amorphous InGaZnO<sub>4</sub> cooled from the melt at 3 K/ps, In atom (bonded to 6 O; 2.84 Å from the defect) at interstitial H (charge -1; as H on metal; nearest metals In at 1.8 Å, Ga at 2.1 Å, Ga at 2.6 Å, Ga at 2.8 Å and Ga at 2.8 Å)
functional: LAK on r2SCAN geometries
remark: such values missed their lab check, which had only other elements; a learned potential made the glass; usually not the lowest form at this charge; includes a lasting rearrangement of the glass
quadrupole coupling C_Q of ¹¹⁵In: 209 MHz

amorphous SiO2 with 4.1 OH per nm², reaction O-H* + Hf(NO3)4 → O-Hf(NO3)3* + HNO3, 1.45 nm² cell
functional: r2SCAN+rVV10
remark: not checked against measurements; one patch of a glass that a learned potential made; the slab has a lower form
reaction energy (from the separated reactants to the adsorbed products): -1.02 eV
reaction energy (from the separated reactants to the separated products): -0.33 eV
reaction energy (from the separated reactants to the separated products, with the surface annealed): -0.50 eV
desorption energy of the gaseous product: 0.69 eV